Task: estimate the r2SCAN meta-GGA result for ZrSi on a Si(110) substrate, with interfacial As.
Answer: interfacial energy 1.28 J/m^2

Task: estimate the r2SCAN meta-GGA result for Hf on AlGaN2(0001).
Answer: interfacial energy -3.27 J/m^2

Task: estimate the r2SCAN meta-GGA result for ZrAl3 on a Ge(110) substrate.
Answer: interfacial energy 0.95 J/m^2

Task: estimate the r2SCAN meta-GGA result for Pt2Si on a Si(100) substrate, with interfacial Cl.
Answer: interfacial energy 0.49 J/m^2

Q: What does r2SCAN meta-GGA give for Cr3Si on Si(001), with segregated H?
A: The interfacial energy is 1.76 J/m^2.

Task: estimate the r2SCAN meta-GGA result for Ti2N on a ZnS(001) substrate.
Answer: interfacial energy 0.69 J/m^2

Q: What does r2SCAN meta-GGA give for TiNi3 on Ga2AsSb(110)?
A: The interfacial energy is 1.23 J/m^2.

Q: What does r2SCAN meta-GGA give for Mo5Si3 on a Ge(111) substrate?
A: The interfacial energy is 1.34 J/m^2.

Q: What does r2SCAN meta-GGA give for Ni3Al on a β-Ga2O3(010) substrate?
A: The interfacial energy is 1.10 J/m^2.

Q: What does r2SCAN meta-GGA give for Rh2Si on a Si(111) substrate, with interfacial N?
A: The interfacial energy is -0.17 J/m^2.

Task: estimate the r2SCAN meta-GGA result for ErPt2 on an AlN(000-1) substrate.
Answer: interfacial energy 1.58 J/m^2

Q: What does r2SCAN meta-GGA give for LaPd3 on a BAs(001) substrate?
A: The interfacial energy is 0.03 J/m^2.

Q: What does r2SCAN meta-GGA give for AuZn on a BeTe(001) substrate?
A: The interfacial energy is 0.61 J/m^2.

Task: estimate the r2SCAN meta-GGA result for LaRu2 on a ZnO(10-10) substrate.
Answer: interfacial energy -2.83 J/m^2

Q: What does r2SCAN meta-GGA give for ScGa2 on O-terminated diamond(001)?
A: The interfacial energy is -3.95 J/m^2.

Task: estimate the r2SCAN meta-GGA result for Rh on an AlN(10-10) substrate.
Answer: interfacial energy 2.54 J/m^2

Q: What does r2SCAN meta-GGA give for WB2 on an AlSb(001) substrate?
A: The interfacial energy is 1.32 J/m^2.

Task: estimate the r2SCAN meta-GGA result for ScCu2Ga on an AlGaN2(0001) substrate.
Answer: interfacial energy -0.18 J/m^2

Q: What does r2SCAN meta-GGA give for Pt on a F-terminated diamond(110) substrate?
A: The interfacial energy is -2.84 J/m^2.

Q: What does r2SCAN meta-GGA give for ZrC on a c-BN(110) substrate?
A: The interfacial energy is 3.71 J/m^2.

Q: What does r2SCAN meta-GGA give for V2AlC on a CdS(0001) substrate?
A: The interfacial energy is 0.10 J/m^2.

Task: estimate the r2SCAN meta-GGA result for Ni on a ZnO(000-1) substrate.
Answer: interfacial energy 1.72 J/m^2

Q: What does r2SCAN meta-GGA give for Ta on an α-Ga2O3(0001) substrate?
A: The interfacial energy is -1.63 J/m^2.

Task: estimate the r2SCAN meta-GGA result for ScSi on a Si(110) substrate, with interfacial P.
Answer: interfacial energy 0.68 J/m^2